Computed values

We ran rev-vdW-DF2 on the reaction SiOC(CH3)(CHC(CH3)(O))* → acac* + Si* on Mo(110) (acac: acetylacetonate) (remark: not checked against measurements) and found that its reaction energy (each species adsorbed separately) is -1.01 eV.
When the reaction C2H4(g) → C2H4* (addition to dangling bonds; one C atom bonds to each site) at two neighbouring rebonded atoms at a step's foot (bare Si and bare Si) on clean Si(001)-2x1, rebonded SB-stepped (surface supercell of 4.73 nm²) is calculated with HSE06-D3(BJ)//r2SCAN+rVV10 (remark: not checked against measurements; a structure isn't fully relaxed; the steps were kept buckled, though a level form with spins is lower in some methods), the reaction energy (from the separated reactants to the product) is -2.60 eV.
When the reaction Si-H + HCl → Si-Cl + H2 of one molecule with one Si-H bond in non-crystalline SiCN hydrogenated to 39 at.% H (cell formula Si36N22C28H54) (at one 1.5 Å bond picked for a low product, with the attacked Si bonded to 1 H, 1 N and 2 C, and the leaving H to 1 Si) is calculated with rev-vdW-DF2 on r2SCAN+rVV10 geometries (remark: the same calculation in r2SCAN+rVV10 missed its lab check on reaction energies; the glass is a bond-switching model), the reaction energy (from the free gas and the empty glass, with the by-product removed to the gas, negative if favourable) is -1.19 eV.
When the reaction Ga(CH3)3(g) → Ga(CH3)2* + CH3* (dissociative adsorption; the two halves go to the two atoms of one dimer) at whichever two nearby dimer atoms give the lowest path (bare Ge and bare Ge) on clean (001) surface of germanium with 2×1 periodicity (surface supercell of 2.56 nm²) is calculated with RPBE//r2SCAN+rVV10 (remark: not checked against measurements), the reaction energy (from the separated reactants to the product) is -0.95 eV.
When the reaction WCl5 → WCl4* + Cl* at a full inhibitor layer of (dimethylamino)trimethylsilane (bound by SiMe3(NMe2) → SiC5H14N* + ½ H2; 2.0 per nm²) on bare W(110) (1.48 nm² cell) is calculated with r2SCAN+rVV10 (remark: not checked against measurements; other bonds change too; the inhibitors move aside, over an unknown barrier), the reaction energy (from the separated reactants to the adsorbed products) is -5.24 eV.
When the reaction O-[C4H12NSi]* + Hf(NMe2)4 → O-Hf(NMe2)3* + [C4H12NSi]NMe2 (Hf(NMe2)4 = tetrakis(dimethylamido)hafnium) at a full inhibitor layer of bis(dimethylamino)dimethylsilane (bound by SiMe2(NMe2)2 + H* → SiC4H12N* + C2H7N; 1.7 per nm²), less one molecule per cell, on a-HfO2 (6.7 OH/nm²) (supercell area of 1.19 nm²) is calculated with rev-vdW-DF2//r2SCAN+rVV10 (remark: not checked against measurements; one patch of a glass that a learned potential made; other bonds change too; the separated products may be too high), the reaction energy (from the separated reactants to the separated products) is -0.20 eV.
When the reaction MeCpH* → (MeCp)* + H* on Al/Sc-terminated Al3Sc(111) (MeCpH: 1-methylcyclopentadiene) is calculated with optB88-vdW//rev-vdW-DF2 (remark: not checked against measurements), the reaction energy (each species adsorbed separately) is -0.82 eV.
When the reaction SiH3SiH2SiH2* → SiH2SiH2* + SiH3* on Si-terminated hexagonal MoSi2(10-11) is calculated with optB88-vdW//rev-vdW-DF2 (remark: not checked against measurements; a bond is so stretched that an adsorbate may be little more than its pieces), the reaction energy (each species adsorbed separately) is -0.76 eV.
We ran HSE06-D3(BJ)//r2SCAN+rVV10 on the reaction MoOCl4 → MoOCl3* + Cl* (opening one of the surface's Si-O bonds) on amorphous SiO2 slab bearing 4.1 surface Si-CH3 groups per nm² (supercell area of 1.45 nm²) (remark: not checked against measurements; may include the release of crowding strain; one patch of a glass that a learned potential made; the slab may have a lower form) and found that its reaction energy (from the separated reactants to the adsorbed products) is 0.21 eV.
We ran rev-vdW-DF2 on the elementary step COOH* + * → CO* + OH* on Ru(10-11) (remark: not checked against measurements) and found that its reaction energy (each species adsorbed separately) is -1.00 eV.
When the reaction HfCl3* → HfCl2* + Cl* (further dissociation; following HfCl4 → HfCl3* + Cl*; the grafted Hf is bonded to three O of the surface) on uncovered (0001) face of alpha-phase Al2O3 (surface supercell of 1.37 nm²) is calculated with r2SCAN+rVV10 (remark: not checked against measurements; the initial surface has a lower form), the reaction energy is 1.17 eV and the reaction energy (to the product, at the best site found) is -0.53 eV.
When the CH3CCH* → CH3CC* + H* step on the Si-terminated RhSi(011) slab (MnP prototype, axes b < a < c) is calculated with RPBE//rev-vdW-DF2 (remark: not checked against measurements), the reaction energy (each species adsorbed separately) is 0.59 eV.
We ran optB88-vdW//rev-vdW-DF2 on the reaction SiCl3I* → SiCl2I* + Cl* on Si-terminated TaSi2(10-12) (remark: not checked against measurements) and found that its reaction energy (each species adsorbed separately) is -1.19 eV.
We ran optB88-vdW//rev-vdW-DF2 on the reaction Ni(CO)3* → Ni(CO)2* + CO* on Ni-terminated δ-Ni2Si(100) (axes b < a < c) (remark: this method puts whole depositions too far uphill) and found that its reaction energy (each species adsorbed separately) is -0.18 eV.
When the reaction AlCpCl* → Al(Cp)* + Cl* on Al-terminated RuAl(100) is calculated with rev-vdW-DF2 (remark: this method puts whole depositions too far uphill), the reaction energy (each species adsorbed separately) is 0.33 eV.
When the etch step *AlF2 + HF(g) → *AlF2-F + H (on 1 N) (HF splitting its H-F bond) on AlN(0001), with three F for every four top Al atoms (in-plane cell area of 1.00 nm²) is calculated with r2SCAN+rVV10 (remark: not checked against measurements; other bonds change too; the polar slab has an unscreened field; the product isn't quite the equation's), the reaction energy (from the separated reactants to the product) is -1.30 eV.